When orthorhombic HgCd4S3Se2 (Imm2) is calculated with LDA, the harmonic mean of the directional hole effective masses is 0.132 m₀.

We ran AK13 on orthorhombic TeOI2 (Pmmn) and found that its harmonic mean of the directional hole effective masses is 1.171 m₀.

When monoclinic C6H3Cl3 (C2/c) (1 GPa) is calculated with r²SCAN+D3(BJ), the harmonic mean of the directional hole effective masses is 1.642 m₀.

When Cs2NbO3F (I4mm) is calculated with vdW-DF2, the harmonic mean of the directional hole effective masses is 1.861 m₀.

When tetragonal Ca3PClBr2 (P4/mmm) is calculated with GGA-PBEsol, the harmonic mean of the directional hole effective masses is 0.384 m₀, the polycrystalline shear modulus in the Voigt-Reuss-Hill approximation is 26.65 GPa, the isotropic Young's modulus in the Voigt–Reuss–Hill (VRH) scheme is 65.81 GPa, the single-crystal elastic constant C11 is 100.0 GPa and the single-crystal elastic constant C12 is 14.21 GPa.

We ran GGA-PBEsol on Ca2OS (Pmmn) and found that its harmonic mean of the directional hole effective masses is 0.512 m₀.

When hexagonal BaAl2In2O7 (P6_3/m) (4.5 GPa) is calculated with AM05 (remark: doubtful), the harmonic mean of the directional hole effective masses is 2.547 m₀.

When monoclinic C6Br2N4S2 (P2_1/c) (6 GPa) is calculated with rVV10, the harmonic mean of the directional hole effective masses is 1.716 m₀.